Simulation summary

rock-salt lead telluride (space group Fm-3m) (+2% equibiaxial strain in (001)) was studied in SevenNet-0 (machine-learned potential), where its energy relative to the unstrained structure equals 8.699 meV per atom and its mean in-plane stress σ<sub>∥</sub> (positive = tensile) equals 1.883 GPa.
Within SevenNet-0 (machine-learned potential), ThPd (space group Pnma) (+1% equibiaxial strain in (001)) is found to have an energy relative to the unstrained structure of 0.586 meV per atom and a mean in-plane stress σ<sub>∥</sub> (positive = tensile) of 0.210 GPa.